Q: What does RPBE on r²SCAN geometries give for an excess Sb atom in non-crystalline WSi2 (starting positions at the largest voids, after relaxation, mean over sites) (remark: the same calculation in r2SCAN missed its lab check; a learned potential made the glass; other atoms move most in some hops; some hops don't start from their lowest state; single hops understate the barrier to diffusion)?
A: The smallest single-jump activation barrier is 1.04 eV and the saddle-point solution energy of the lowest-barrier hop vs. bulk Sb is 2.59 eV.

Task: estimate the RPBE on r²SCAN geometries result for an excess Pd atom in non-crystalline Ti38B25N37 (starting positions at the largest voids, after relaxation, mean over sites) (remark: the same calculation in r2SCAN missed its lab check; a learned potential made the glass; other atoms move most in some hops; single hops understate the barrier to diffusion).
Answer: smallest single-jump activation barrier 0.98 eV and saddle-point solution energy of the lowest-barrier hop vs. bulk Pd 1.80 eV

Q: What does RPBE on r²SCAN geometries give for an excess La atom in non-crystalline TaB2 (starting positions at the largest voids, after relaxation, mean over sites) (remark: the same calculation in r2SCAN missed its lab check; a learned potential made the glass; other atoms move most in some hops; single hops understate the barrier to diffusion)?
A: The smallest single-jump activation barrier is 3.96 eV and the saddle-point solution energy of the lowest-barrier hop vs. bulk La is 6.96 eV.

Task: estimate the r²SCAN result for an excess Hf atom in non-crystalline W2C (starting positions at the largest voids, after relaxation, mean over sites) (remark: this method missed its lab check; a learned potential made the glass; the glass settled further at some sites; other atoms move most in some hops; single hops understate the barrier to diffusion).
Answer: smallest single-jump activation barrier 3.39 eV

Task: estimate the PBEsol on r²SCAN geometries result for an extra V atom in amorphous Ru80P20 (relaxed from the largest voids, mean over sites) (remark: the same calculation in r2SCAN missed its lab check; a learned potential made the glass; single hops understate the barrier to diffusion).
Answer: smallest single-jump activation barrier 1.16 eV

Task: estimate the r²SCAN result for an extra Zr atom in amorphous Ti47N33O20 (relaxed from the largest voids, mean over sites) (remark: this method missed its lab check; a learned potential made the glass; single hops understate the barrier to diffusion).
Answer: smallest single-jump activation barrier 1.83 eV and saddle-point solution energy of the lowest-barrier hop vs. bulk Zr 0.79 eV

Q: What does r²SCAN give for an extra Ga atom in amorphous Ru50Ti50 (relaxed from the largest voids, mean over sites) (remark: this method missed its lab check; a learned potential made the glass; single hops understate the barrier to diffusion)?
A: The smallest single-jump activation barrier is 1.20 eV.

Q: What does RPBE on r²SCAN geometries give for an excess Re atom in non-crystalline Mo2C (starting positions at the largest voids, after relaxation, mean over sites) (remark: the same calculation in r2SCAN missed its lab check; a learned potential made the glass; other atoms move most in some hops; single hops understate the barrier to diffusion)?
A: The smallest single-jump activation barrier is 1.97 eV and the saddle-point solution energy of the lowest-barrier hop vs. bulk Re is 3.23 eV.

Q: What does RPBE on r²SCAN geometries give for an excess Zn atom in non-crystalline Cu50Ta50 (starting positions at the largest voids, after relaxation, mean over sites) (remark: the same calculation in r2SCAN missed its lab check; a learned potential made the glass; single hops understate the barrier to diffusion)?
A: The smallest single-jump activation barrier is 0.77 eV.

Task: estimate the RPBE on r²SCAN geometries result for an excess Ta atom in non-crystalline TiB2 (starting positions at the largest voids, after relaxation, mean over sites) (remark: the same calculation in r2SCAN missed its lab check; a learned potential made the glass; the glass settled further at some sites; single hops understate the barrier to diffusion).
Answer: smallest single-jump activation barrier 3.29 eV and saddle-point solution energy of the lowest-barrier hop vs. bulk Ta 2.21 eV

Task: estimate the RPBE on r²SCAN geometries result for an excess B atom in non-crystalline Mo2C (starting positions at the largest voids, after relaxation, mean over sites) (remark: the same calculation in r2SCAN missed its lab check; a learned potential made the glass; single hops understate the barrier to diffusion).
Answer: smallest single-jump activation barrier 0.74 eV and saddle-point solution energy of the lowest-barrier hop vs. bulk B 0.62 eV

Task: estimate the PBEsol on r²SCAN geometries result for an excess V atom in non-crystalline MoN (starting positions at the largest voids, after relaxation, mean over sites) (remark: the same calculation in r2SCAN missed its lab check; a learned potential made the glass; single hops understate the barrier to diffusion).
Answer: smallest single-jump activation barrier 1.27 eV and saddle-point solution energy of the lowest-barrier hop vs. bulk V -0.07 eV

Q: What does r²SCAN give for an extra Ti atom in amorphous Zr41Si11N48 (relaxed from the largest voids, mean over sites) (remark: this method missed its lab check; a learned potential made the glass; the electronic state varies in some hops; single hops understate the barrier to diffusion)?
A: The smallest single-jump activation barrier is 1.02 eV.

Q: What does RPBE on r²SCAN geometries give for an excess Ga atom in non-crystalline Cu50Ta50 (starting positions at the largest voids, after relaxation, mean over sites) (remark: the same calculation in r2SCAN missed its lab check; a learned potential made the glass; single hops understate the barrier to diffusion)?
A: The smallest single-jump activation barrier is 0.79 eV.

Task: estimate the RPBE on r²SCAN geometries result for an excess Pd atom in non-crystalline Ru37Ta37N26 (starting positions at the largest voids, after relaxation, mean over sites) (remark: the same calculation in r2SCAN missed its lab check; a learned potential made the glass; single hops understate the barrier to diffusion).
Answer: smallest single-jump activation barrier 1.58 eV and saddle-point solution energy of the lowest-barrier hop vs. bulk Pd 2.39 eV